First-principles data

Task: estimate the r2SCAN result for a neutral N vacancy (VN) (next to 6 Zr) in HfZr2CN2 (No. 156) (24-atom cell).
Answer: near-Fermi-level density of states (DOS, window half-width ≈ 0.4 eV) 0.278 states/eV per atom

Task: estimate the r2SCAN result for Cu incorporated on the Si sublattice (CuSi) (site 3 of 3) in Pt4GeSi3 (No. 6) (1 in 12).
Answer: near-Fermi-level density of states (DOS, window half-width ≈ 0.4 eV) 0.225 states/eV per atom

Task: estimate the LDA result for SnSiGeC (Pmm2).
Answer: near-Fermi-level density of states (DOS, window half-width ≈ 0.4 eV) 0.310 states/eV per atom

Task: estimate the PBE result for a neutral Mo vacancy (VMo) in MoSiC2 (No. 186) (32-atom cell).
Answer: near-Fermi-level density of states (DOS, window half-width ≈ 0.4 eV) 0.411 states/eV per atom